First-principles data

Hf3GeSe6S2, ultrathin sheet by DFT-PBE → mean distance to the nearest neighbour 2.604 Å, height between the outermost atoms 3.154 Å, lattice constant a 7.438 Å, mean distance from Ge to its 6 nearest neighbours 2.637 Å, mean distance from Hf to its 6 nearest neighbours 2.638 Å